{"compound": "GaSb2BAs4", "space_group": "P3m1", "method": "HSE06", "remark": "without LO-TO splitting", "highest optical phonon frequency at Γ [cm⁻¹]": 546}
{"compound": "Al3ZnBa", "space_group": "I4mm", "method": "PBEsol", "remark": "without LO-TO splitting", "highest optical phonon frequency at Γ [cm⁻¹]": 300}